{"formula": "(001)-oriented polar orthorhombic Hf0.5Zr0.5O2 (space group Pca2_1) between short-circuited (110)-oriented tungsten electrodes", "case": "8 cation planes thick, ordered alloy, bcc W strained to fit the film, abrupt single-domain model, polarization counted from cubic fluorite, with Nb in place of all the outermost cations and 1/2 O added for each outermost cation at its top interface, polarized toward the top interface", "xc": "r²SCAN+rVV10", "remark": "not checked against measurements", "shift of the top interface's electron barrier from the stoichiometric interface's [eV]": -0.39}
{"formula": "(001)-oriented polar orthorhombic Hf0.5Zr0.5O2 (space group Pca2_1) between short-circuited (110)-oriented molybdenum electrodes", "case": "8 cation planes thick, ordered alloy, bcc Mo strained to fit the film, single domain, polarization counted from cubic fluorite, with Si in place of all the outermost cations at its top interface, polarized toward the top interface", "xc": "LDA on r²SCAN+rVV10 geometries", "remark": "not checked against measurements; an interface reacted", "shift of the top interface's electron barrier from the stoichiometric interface's [eV]": -0.51}
{"formula": "(111)-oriented polar orthorhombic Hf0.5Zr0.5O2 (space group Pca2_1) between short-circuited (0001)-oriented ruthenium electrodes", "case": "6 cation planes thick, ordered alloy, hcp Ru strained to fit the film, abrupt single-domain model, polarization counted from cubic fluorite, with Al in place of all the outermost cations and 1/2 O removed for each outermost cation at its top interface, polarized away from the top interface", "xc": "RPBE on r²SCAN+rVV10 geometries", "remark": "not checked against measurements", "shift of the top interface's electron barrier from the stoichiometric interface's [eV]": 0.12}